Task: estimate the HSE06 + SOC result for γ′-GaSe (R-3m).
Answer: intrinsic carrier concentration at 900 K 7.2e+14 cm^-3

Q: What does r2SCAN + SOC give for TiSrN<sub>2</sub> (P4/nmm, No. 129) (remark: The undoped crystal's own electrons and holes change the coefficient by 10 μV/K or more up to 10¹⁸ per cm³ at 900 K, and the second set's often at heavier doping and lower temperature too. Those values hang on the gap, and on giving electrons and holes the same relaxation time. r2SCAN usually makes a gap too narrow. HSE06 gives these bands a gap of 1.94 eV)?
A: The intrinsic carrier concentration at 600 K is 1.4e+15 cm^-3 and the intrinsic carrier concentration at 900 K is 1.1e+17 cm^-3.

Task: estimate the r2SCAN + SOC result for Ag<sub>2</sub>CaSiTe<sub>4</sub> (I-42m, No. 121).
Answer: intrinsic carrier concentration at 900 K 1.7e+16 cm^-3

Task: estimate the HSE06 + SOC result for ordered Ga<sub>0.5</sub>Al<sub>0.5</sub>Sb (I-42d, No. 122).
Answer: intrinsic carrier concentration at 600 K 2.3e+14 cm^-3 and intrinsic carrier concentration at 900 K 2.9e+16 cm^-3

Task: estimate the HSE06 + SOC result for NbInO<sub>3</sub> (R-3, No. 148).
Answer: intrinsic carrier concentration at 900 K 1.7e+16 cm^-3

Q: What does HSE06 + SOC give for HgCdTeS (R3m)?
A: The intrinsic carrier concentration at 300 K is 5.5e+17 cm^-3, the intrinsic carrier concentration at 600 K is 2.8e+18 cm^-3 and the intrinsic carrier concentration at 900 K is 7.1e+18 cm^-3.

Task: estimate the HSE06 + SOC result for ordered AgIn<sub>0.5</sub>Ga<sub>0.5</sub>Te<sub>2</sub> (I-42m, No. 121).
Answer: intrinsic carrier concentration at 300 K 3e+14 cm^-3, intrinsic carrier concentration at 600 K 8.7e+16 cm^-3 and intrinsic carrier concentration at 900 K 9.5e+17 cm^-3

Task: estimate the r2SCAN + SOC result for ScAuCaSe<sub>3</sub> (P2<sub>1</sub>/m, No. 11) (remark: The undoped crystal's own electrons and holes change the coefficient by 10 μV/K or more up to 10¹⁹ per cm³ at 300 K, up to 10²⁰ at 600 K and up to 10²⁰ at 900 K, and the second set's often at heavier doping and lower temperature too. Those values hang on the gap, and on giving electrons and holes the same relaxation time. r2SCAN usually makes a gap too narrow. HSE06 gives these bands a gap of 0.18 eV).
Answer: intrinsic carrier concentration at 300 K 1.5e+19 cm^-3, intrinsic carrier concentration at 600 K 5e+19 cm^-3 and intrinsic carrier concentration at 900 K 9.1e+19 cm^-3

Q: What does r2SCAN + SOC give for Ta<sub>2</sub>SnSrO<sub>7</sub> (I-4m2, No. 119) (remark: The undoped crystal's own electrons and holes change the coefficient by 10 μV/K or more up to 10¹⁸ per cm³ at 600 K and up to 10¹⁹ at 900 K, and the second set's often at heavier doping and lower temperature too. Those values, of which some even have their sign reversed, hang on the gap, and on giving electrons and holes the same relaxation time. r2SCAN usually makes a gap too narrow. HSE06 gives these bands a gap of 1.33 eV)?
A: The intrinsic carrier concentration at 600 K is 8.4e+16 cm^-3 and the intrinsic carrier concentration at 900 K is 1.5e+18 cm^-3.

Task: estimate the r2SCAN + SOC result for HgCdSeS (R3m) (remark: The undoped crystal's own electrons and holes change the coefficient by 10 μV/K or more up to 10¹⁸ per cm³ at 300 K, up to 10¹⁹ at 600 K and up to 10²⁰ at 900 K, and the second set's often at heavier doping and lower temperature too. Those values, of which some even have their sign reversed, hang on the gap, and on giving electrons and holes the same relaxation time. r2SCAN usually makes a gap too narrow. HSE06 gives these bands a gap of 0.58 eV).
Answer: intrinsic carrier concentration at 300 K 1e+17 cm^-3, intrinsic carrier concentration at 600 K 1.4e+18 cm^-3 and intrinsic carrier concentration at 900 K 4.9e+18 cm^-3

Q: What does r2SCAN + SOC give for YZnPO (R-3m)?
A: The intrinsic carrier concentration at 900 K is 1.4e+16 cm^-3.

Task: estimate the r2SCAN + SOC result for Sr<sub>3</sub>SiO (Imma, No. 74) (remark: The undoped crystal's own electrons and holes change the coefficient by 10 μV/K or more up to 10¹⁸ per cm³ at 600 K and up to 10¹⁹ at 900 K, and the second set's often at heavier doping and lower temperature too. Those values hang on the gap, and on giving electrons and holes the same relaxation time. r2SCAN usually makes a gap too narrow. HSE06 gives these bands a gap of 0.58 eV).
Answer: intrinsic carrier concentration at 300 K 2.9e+15 cm^-3, intrinsic carrier concentration at 600 K 4.7e+17 cm^-3 and intrinsic carrier concentration at 900 K 3.8e+18 cm^-3

Task: estimate the r2SCAN + SOC result for Ca<sub>2</sub>SrAs<sub>2</sub> (P-3m1, No. 164).
Answer: intrinsic carrier concentration at 900 K 2.5e+15 cm^-3

Q: What does HSE06 + SOC give for inverse perovskite AlSc<sub>3</sub>C?
A: The intrinsic carrier concentration at 300 K is 1.4e+20 cm^-3, the intrinsic carrier concentration at 600 K is 1.9e+20 cm^-3 and the intrinsic carrier concentration at 900 K is 2.6e+20 cm^-3.

Q: What does HSE06 + SOC give for Ru<sub>3</sub>Zr<sub>2</sub>Sb<sub>2</sub> (R3m, No. 160)?
A: The intrinsic carrier concentration at 900 K is 3.9e+17 cm^-3.

Task: estimate the HSE06 + SOC result for ordered Ag<sub>2</sub>Te<sub>0.75</sub>Se<sub>0.25</sub> (P1, No. 1).
Answer: intrinsic carrier concentration at 300 K 2.1e+14 cm^-3, intrinsic carrier concentration at 600 K 1.4e+17 cm^-3 and intrinsic carrier concentration at 900 K 1.6e+18 cm^-3